Crystal	Space group	Case	Theory	Remark	Result
tungsten interstitial in amorphous Ru₇₂B₂₈	-	optimized from starting points in the largest free-volume pockets, avg. over sites	RPBE on r2SCAN geometries	not checked against measurements; a learned potential made the glass	solution energy (against bulk W) 0.72 eV; solution energy at the easiest hop's saddle (against bulk W) 2.51 eV
ZrO₂ (amorphous)	-	one He atom, at the minimum-energy site of one simulation cell, centre 2.38 Å from the closest atom of the guest-free glass, closest contact He···O = 2.41 Å	rev-vdW-DF2 on r2SCAN+rVV10 geometries	not checked against measurements; a learned potential made the glass	solution energy (from the free gas, negative if bound) 0.20 eV
NiAl	Pm-3m	Si on Al's site	DFT-r2SCAN	not checked against measurements	solution energy (against bulk Si and bulk Al) 0.38 eV
organosilicate glass (SiCOH) with two methyl groups to three Si (modelled as Si27C18O45H54)	-	one H2 molecule, at one cell's lowest site, centred 3.07 Å from the nearest atom of the undisturbed glass, closest contact H to O 2.88 Å	PBE0-D3(BJ) on r2SCAN+rVV10 geometries	not checked against measurements; the glass is a bond-switching model	solution energy (from the free gas, negative if bound) -0.13 eV
pentatitanium trisilicide	P6₃/mcm	Sn_Ti center, energetically preferred site among the inequivalent ones	RPBE on r2SCAN geometries	not checked against measurements	solution energy (against bulk Sn and bulk Ti) 2.11 eV
nickel monosilicide	Pnma	Cu_Ni center, chemical-potential range limited by precipitation of the pure elements or by vacancies forming spontaneously, without other compounds as competing phases	DFT-r2SCAN	not checked against measurements	solution energy (Ni-rich, Cu from bulk Cu) 1.36 eV; solution energy (Si-rich, Cu from bulk Cu) 0.42 eV
amorphous SiCN:H dielectric whose H atomic fraction is 21% (represented by Si₄₆N₃₂C₂₆H₂₈)	-	one HCl molecule, at the minimum-energy site of one simulation cell, centre 1.6 Å from the closest atom of the guest-free glass, closest contact H···N = 1.92 Å	rev-vdW-DF2 on r2SCAN+rVV10 geometries	not checked against measurements; the glass is a bond-switching model; bonds of the glass change; for the intact gas, which may also react with the glass; counted from a lower form of the glass	solution energy (from the free gas, negative if bound) -0.64 eV
amorphous silicon oxycarbide with 9% C and no H (modelled as Si42C10O64)	-	one N2 molecule, at one cell's lowest site, centred 3.27 Å from the nearest atom of the undisturbed glass, closest contact N to O 3.07 Å	PBE0-D3(BJ) on r2SCAN+rVV10 geometries	not checked against measurements; the glass is a bond-switching model; for the intact gas, which may also react with the glass	solution energy (from the free gas, negative if bound) -0.29 eV
an extra Cu atom in organosilicate glass (SiCOH) with two methyl groups to three Si	-	charge +2, Fermi level at mid-gap, mean over cells' lowest sites	DD-PBE0 on r2SCAN geometries	not checked against measurements; the glass is a bond-switching model	solution energy (against a free Cu atom) 0.53 eV
tantalum(III) nitride	P6̄m2	Si_Ta center, chemical-potential range limited by precipitation of the pure elements or by vacancies forming spontaneously, without other compounds as competing phases	optB86b-vdW on r2SCAN geometries	not checked against measurements	solution energy (Ta-rich, Si from bulk Si) 3.94 eV; solution energy (N-rich, Si from bulk Si) 1.27 eV
Al₂O₃ (amorphous)	-	one Ar atom, at the minimum-energy site of one simulation cell, centre 2.51 Å from the closest atom of the guest-free glass, closest contact Ar···O = 2.69 Å	rev-vdW-DF2 on r2SCAN+rVV10 geometries	not checked against measurements; a learned potential made the glass	solution energy (from the free gas, negative if bound) 0.84 eV
Al3Sc	Pm-3m	Nb on Sc's site	DFT-r2SCAN	not checked against measurements	solution energy (against bulk Nb and bulk Sc) 0.62 eV
TiTaN2	I41/amd	Ni on N's site, an ordered alloy	DFT-r2SCAN	not checked against measurements	solution energy (against bulk Ni and N2) 4.48 eV
NbC	Fm-3m	Co on C's site	PBEsol on r2SCAN geometries	not checked against measurements; the ideal crystal is unstable in this method	solution energy (against bulk Co and diamond) 2.41 eV
an extra Ru atom in amorphous La2O3	-	charge +4, Fermi level at mid-gap, mean over cells' lowest sites	DFT-r2SCAN	not checked against measurements; a learned potential made the glass; the glass settled further in some cells	solution energy (against bulk Ru) 2.25 eV; solution energy (against a free Ru atom) -4.03 eV
copper interstitial in amorphous TeO₂	-	charge state -1, EF at midgap, averaged over the lowest-energy site of each cell	DD-PBE0 on r2SCAN geometries	not checked against measurements; a learned potential made the glass	solution energy (against a free Cu atom) -2.05 eV
molybdenum mononitride	Pnma	W_Mo center	DFT-r2SCAN	not checked against measurements; the perfect host can distort, which makes this less sure	solution energy (against bulk W and bulk Mo) 0.38 eV
elemental ruthenium	P6₃/mmc	N bound to a monovacancy, N coordinated by 3 Ru, vacancy formation energy included, N from NH₃ releasing H₂	PBEsol on rescaled r2SCAN geometries	not checked against measurements	solution energy (without zero-point energy) 4.57 eV; solution energy (with zero-point energy from r2SCAN) 4.15 eV
tungsten interstitial in amorphous TaB₂	-	optimized from starting points in the largest free-volume pockets, avg. over sites	PBEsol on r2SCAN geometries	not checked against measurements; a learned potential made the glass; the glass settled further at some sites	solution energy (against bulk W) 0.29 eV
an extra In atom in organosilicate glass (SiCOH) with one methyl group to three Si	-	charge 0, mean over cells' lowest sites	PBEsol on r2SCAN geometries	not checked against measurements; the glass is a bond-switching model	solution energy (against bulk In) 2.41 eV; solution energy (against a free In atom) -0.31 eV
extra Ru atom in phosphosilicate glass with one P to eight Si	-	charge state 0, averaged over the lowest-energy site in each cell	DD-PBE0 on r2SCAN geometries	not checked against measurements; the glass is a bond-switching model	solution energy (against a free Ru atom) -1.01 eV
borosilicate glass (4 B : 15 Si) with a single Ru interstitial	-	charge state +3, EF at midgap, averaged over the lowest-energy site of each cell	PBEsol on r2SCAN geometries	not checked against measurements; the glass is a bond-switching model	solution energy (against bulk Ru) 11.14 eV; solution energy (against a free Ru atom) 3.37 eV
molybdenum nitride Mo2N	I41/amd	Ag at the N position	DFT-r2SCAN	not checked against measurements; the host's order may not be its lowest; the perfect host can distort, which makes this less sure	solution energy (against bulk Ag and N2) 7.58 eV
HfSiO₄ (amorphous)	-	one He atom, at the minimum-energy site of one simulation cell, centre 3.15 Å from the closest atom of the guest-free glass, closest contact He···O = 3.15 Å	PBE0-D3(BJ) on r2SCAN+rVV10 geometries	not checked against measurements; a learned potential made the glass	solution energy (from the free gas, negative if bound) -0.06 eV